First-principles data

formula  symmetry  case  theory  remark  result
Pb2SnNbO6  R3m  -  r2SCAN  without LO-TO splitting  highest Γ-point phonon frequency 574 cm-1
PtTiY  P4/nmm, no. 129  fixed YScPt cell  rMS-RPBEl  -  electronic density of states near the Fermi level (within about 0.2 eV) 1.083 states/eV per atom